GaAs, +4.5% [001] uniaxial strain, lateral dimensions fixed by WC -> E(ε) − E(0) 15.16 meV per atom, σ (uniaxial, tension positive) 4.564 GPa
ZrTiAg (I4mm), uniaxial strain ε = -2% along [100] by EAM (force field) -> E(ε) − E(0) 1.672 meV per atom, σ (uniaxial, tension positive) -1.489 GPa
WSTe (P-3m1), +0.8% biaxial strain in the (0001) plane by rev-vdW-DF2 -> E(ε) − E(0) 1.491 meV per atom, mean in-plane normal stress in the tension-positive convention 1.626 GPa
Li₂TaBiO₆ (R3), (0001) plane strained biaxially by +1.5% by r²SCAN+rVV10 -> E(ε) − E(0) 3.422 meV per atom, mean in-plane normal stress in the tension-positive convention 3.294 GPa
Pb₃S₂Se (C2/c), (001) plane strained biaxially by -1.6% by PBEsol -> E(ε) − E(0) 3.246 meV per atom, mean in-plane normal stress in the tension-positive convention -1.171 GPa
ZrPtGa (P6₃/mmc), uniaxial strain ε = +0.75% along [112̄0] by PET-MAD-S 1.6 (machine-learned potential) -> E(ε) − E(0) 0.507 meV per atom, σ (uniaxial, tension positive) 1.264 GPa
CdSiF₆ (R3̄), +2% biaxial (101̄0) strain at constant perpendicular cell length by r2SCAN -> E(ε) − E(0) 2.524 meV per atom, mean in-plane normal stress in the tension-positive convention 1.555 GPa
geikielite (MgTiO3) (R-3), +3% biaxial strain in the (11-20) plane, other dimensions held by rigid-ion Morse (force field) -> E(ε) − E(0) 20.13 meV per atom, mean in-plane normal stress in the tension-positive convention 9.349 GPa
ZnTe, uniaxial strain ε = +1.5% along [111] by PBEsol -> E(ε) − E(0) 1.551 meV per atom, σ (uniaxial, tension positive) 1.192 GPa
AlBiO3 (C2/m), +1% biaxial strain in the (001) plane by SevenNet-0 (machine-learned potential) -> E(ε) − E(0) 1.133 meV per atom, mean in-plane normal stress in the tension-positive convention 1.467 GPa
TiPd2 (I4/mmm), -3% uniaxial strain along [001] by MEAM (force field) -> E(ε) − E(0) 5.965 meV per atom, σ (uniaxial, tension positive) -4.402 GPa
MgHgZn₂Se₄ (P4̄m2), (001) plane strained biaxially by -1.5% by PET-OMat-S (machine-learned potential) -> E(ε) − E(0) 2.099 meV per atom, mean in-plane normal stress in the tension-positive convention -0.872 GPa
MgZn2S3 (P3m1), +1% biaxial strain in the (0001) plane by PBEsol -> E(ε) − E(0) 1.303 meV per atom, mean in-plane normal stress in the tension-positive convention 1.325 GPa
GaAlB2N4 (Amm2), +1.6% biaxial strain in the (001) plane by r2SCAN -> E(ε) − E(0) 5.950 meV per atom, mean in-plane normal stress in the tension-positive convention 7.442 GPa
rock-salt PbTe, uniaxial strain ε = +1.5% along [110] by PBEsol -> E(ε) − E(0) 1.119 meV per atom, σ (uniaxial, tension positive) 0.719 GPa
Mg₃Zn₄O₇ (R3m), (0001) plane strained biaxially by +2% by rigid-ion Morse (force field) -> E(ε) − E(0) 6.801 meV per atom, mean in-plane normal stress in the tension-positive convention 4.524 GPa